compound	space group	functional	unit-cell parameter a [Å]	lattice parameter b [Å]	unit cell dimension c [Å]	volumetric mass density [g/cc]	average nearest-neighbor distance ⟨d_NN⟩ [Å]	lattice angle β of the conventional cell [°]
monoclinic HfSnGe2O8	P2/m, monoclinic	DFT (PBEsol)	4.621	3.052	9.241	7.270	1.932	91.04